First-principles data

substitutional N at the O site in low-density amorphous InGaZnO$_4$ (ρ = 5.53 g/cm³), charge +1, as N bonded to an O, with O bonded to Ga at 1.99 Å, Zn at 2.09 Å, Zn at 2.12 Å, and N bonded to Zn at 2.13 Å, In at 2.22 Å, In at 2.27 Å, Zn at 2.44 Å / r²SCAN (remark: a learned potential made the glass) / oxygen–nitrogen bond length: 1.583 Å / highest defect-mode frequency in the harmonic, fixed-host approximation: 649 cm⁻¹ / AIM charge q(O) of that atom: -0.93 e / AIM charge q(N) of that atom: -0.87 e